When Cs₅SnBi₂P in P2₁/c, no. 14 (temperature: 300) is calculated with r2SCAN+rVV10, the r2SCAN BTE lattice thermal conductivity along c at 300 K is 0.26 W/(m·K).